{"compound": "MnO2", "space_group": "Pbcn", "method": "r2SCAN+U", "magnetic moment [μB per atom]": 0.0}
{"compound": "silver gallium tin telluride AgGaSnTe₄", "space_group": "I4̄, tetragonal", "method": "r2SCAN shifted to the HSE06 gap+SOC", "calculated onset above band gap [eV]": 0.35, "onset of direct absorption at 10 per μm [eV]": 1.81, "direct absorption at 589 nm [per μm]": 26, "efficiency of an ideal solar cell 0.5 μm thick by direct absorption [%]": 22.0}